Calculated properties

[DFT (PBEsol)] tetragonal Zr₂Mn₂CSi₂ (I4/mmm, No. 139): atomic volume = 13.6 Å3/atom
[DFT (r2SCAN)] hexagonal Rh₆VNb (P6̄m2, No. 187): minimum optical phonon frequency ω_min at the Γ point (imaginary modes negative) = 108.1 1/cm
[DFT (r2SCAN)] orthorhombic NiNb₂ (Fmmm, No. 69), keeping the Nb₂Pd lattice: mean nearest-neighbour distance = 2.695 Å, ⟨dNN⟩ (Ni site, 12-fold coordination) = 2.813 Å
[PET-OMat-S (machine-learned potential)] orthorhombic WNb₄B₆ (Cmmm, No. 65): arithmetic mean of the Voigt and Reuss shear moduli = 181.2 GPa, modulus of elasticity (Hill average) = 443.0 GPa, Poisson's ratio (Voigt–Reuss–Hill average) = 0.222, longitudinal wave speed cL in a polycrystal = 7.649 km s⁻¹, transverse wave speed cT in a polycrystalline solid = 4.570 km s⁻¹, θD from elastic constants = 681.4 K
[hybrid DFT (HSE06)] trigonal Ag₂ClI (P3m1, No. 156), +1.5% uniaxial deformation along [112̄0]: calculated energy band gap = 1.65 eV
[DFT (PBEsol)] trigonal Bi₂Pb₇ (P3̄1m, No. 162) (remark: doubtful: the k-mesh, or the interpolation on it, may be too coarse): N(E) within ~0.2 eV of EF = 0.605 states/eV per atom
[TPSS] tetragonal TaTiPb₂O₆ (P4/mmm, No. 123): magnetic moment = 0.08 μB/atom
[DFT (PBEsol)] tetragonal Al₃Co₃Nb₂ (P4mm, No. 99), +1.5% uniaxial deformation along [110]: N(E) within ~0.2 eV of EF = 0.707 states/eV per atom, E_strain = 2.297 meV atom⁻¹, tension-positive uniaxial stress = 3.871 GPa
[RPA@r²SCAN] NiCu3 (Pmm2): formation energy = 0.02 eV per atom
[hybrid DFT (HSE06)] orthorhombic Pd₃Fe₂Mn₂ (Imm2, No. 44): calculated energy band gap = 0.00 eV
[MACE-MPA-0 (machine-learned potential)] monoclinic Ni₅Pd₂Pt₂ (C2/m, No. 12): atomic volume = 13.1 Å3/atom
[v2-sregTM] HfGaB4 (Immm): spectral reflectance at 589 nm = 55.24 %, n at 589 nm = 3.192, absorption index k at 589 nm = 3.309, n at 193 nm = 1.683, absorption index k at 193 nm = 2.222
[BEEF-vdW] PbHgS2 (P4/mmm): N(E) within ~0.2 eV of EF = 0.322 states/eV per atom
[rVV10] monoclinic C₄H₉P₇ (P2₁/m, No. 11): effective mass of electrons = 1.11 m0
[rVV10] CFN (Imm2), at 1 GPa: atomic volume = 14.1 Å3/atom
[DFT (r2SCAN)] tetragonal PdSr₃Ba (I4mm, No. 107): atomic volume = 47.9 Å3/atom
[DFT (PBEsol)] Au5Co (Cmmm), spins alternating (001) planes: crystal density = 17.98 g/cm^3, mean nearest-neighbour distance = 2.783 Å
[DFT-LDA] URhSb (F-43m): formation energy = -0.33 eV per atom
[DFT (PBEsol)] rhombohedral NiPtCa₂O₆ (R3̄, No. 148): formation energy = -1.61 eV per atom
[r²SCAN+D3(BJ)] cyclododecasulfur (sulphur), under biaxial strain of -3% in the (001) plane (remark: doubtful: the result may have an error that comes from the set-up or the analysis): effective mass of electrons = 0.76 m0
[DFT (PBEsol)] RbKCu4Cl4I2 (Pm), +4.5% biaxial strain in the (100) plane, other dimensions held: E_strain = 8.398 meV atom⁻¹, average in-plane stress (tensile positive) = 1.179 GPa
[EAM (force field)] tetragonal Pt₂Mo₃W₃ (P4̄m2, No. 115), under biaxial strain of +1.2% in the (001) plane: atomic volume = 17.0 Å3/atom
[PET-OMat-S (machine-learned potential)] rhombohedral Mn₂CdGeO₆ (R3, No. 146): arithmetic mean of the Voigt and Reuss shear moduli = 56.77 GPa, modulus of elasticity (Hill average) = 150.5 GPa, elastic stiffness coefficient c11 = 266.1 GPa, elastic stiffness coefficient c12 = 118.7 GPa, elastic stiffness coefficient c13 = 89.07 GPa, elastic stiffness coefficient c33 = 192.9 GPa
[PET-OMat-S (machine-learned potential)] NiAuAgIn2 (P3m1), -3% uniaxial strain along [11-20]: atomic volume = 19.5 Å3/atom